Simulation summary

CsKAgF5 (Pmmm, no. 47), superlattice period 3 + 3 by DFT-r2SCAN → average nearest-neighbor distance around K (CN = 10) 2.982 Å